Calculated properties

DFT (PBE) gives antifluorite Li2Te [Fm-3m] a formation energy of -1.04 eV/atom. As measured, Li2Te (Fm-3m) has a formation enthalpy of -355.64 kJ/mol (298.15 K).
PET-OMAD-S (machine-learned potential) predicts that rocksalt ZrC has a GH of 141.1 GPa, a VRH Young's modulus of 351.3 GPa, a c11 of 493.0 GPa, a c12 of 97.92 GPa, a c44 of 112.3 GPa and a Poisson's ratio νH in the Hill approximation of 0.245. Measurements on it find a shear modulus of 162 GPa (298 K), a Young's modulus of 380 GPa (face-centred cubic, 293 K), a C11 of 472 GPa (cubic, single crystal, 298 K), a C12 of 98.7 GPa (cubic, single crystal, 298 K), a C44 of 159.3 GPa (rock salt, single crystal) and a Poisson's ratio of 0.196.
DFT-LDA gives 1T-PtTe2(10-10) (d_slab = 10.5 Å) an electronic DOS in a window of about ±0.2 eV centered on the Fermi energy of 0.350 states/eV per atom.
HSE06@PBE gives MgO(110) (d_slab = 6.0 Å) an ionization potential (IP) of 6.05 eV. When MgO (Fm-3m) is measured, the ionisation energy is 6.7 eV (MIES).